Calculated properties

## amorphous InGaZnO4 (cooled at 270 K/ps), Ga atom (bonded to 4 O; 3.65 Å from the defect) at an O vacancy holding one H (charge +1; as H on metal; the missing O was bonded to 1 In, 1 Ga and 2 Zn; nearest metals Ga at 1.9 Å, In at 2.2 Å, Zn at 2.3 Å, Zn at 2.5 Å and Zn at 3.6 Å)
r2SCAN results
remark: not checked against measurements; a learned potential made the glass; includes a lasting rearrangement of the glass; without the cell's charged background, about 0.2 eV higher per unit of positive charge; with the core hole its sign may differ
initial-state Ga 1s core-level shift (CLS) from the mean Ga binding energy in the defect-free film: -0.15 eV
initial-state Ga 1s core-level binding energy shift relative to the same atom in the defect-free structure: -0.14 eV

## amorphous SiO2 with 4.1 Si-CH3 groups/nm², Cl atom (bonded to Ta; Cl-Ta 2.25 Å) of intact adsorbed TaCl5, θ = 0.69 nm⁻²
HSE06 ΔSCF on r²SCAN+rVV10 geometries results
remark: not checked against measurements; one small patch, and a learned potential made the glass
Cl 2p3/2 core-level shift relative to Cl bonded to Ta in gas-phase TaCl5 (heavy-atom neighbor at 2.27 Å): -1.34 eV